First-principles data

HSE06 predicts that MnRhPtSn (F-43m) (remark: doubtful: the cell is unstable against strain in DFT) has an elastic constant C11 of 41.37 GPa, an elastic constant C12 of 230.4 GPa and an elastic constant C44 of 90.16 GPa.
HSE06 predicts that ordered KCuSe0.25S0.75 (Imm2) ((010) in-plane biaxial strain of -1.2%) has a lattice constant a of 4.004 Å, a lattice constant b of 19.23 Å, a lattice constant c of 6.944 Å, a density of 3.639 g/cm³, a mean distance to the nearest neighbour of 2.630 Å and a shortest distance from Cu to its first shell of neighbours of 2.235 Å.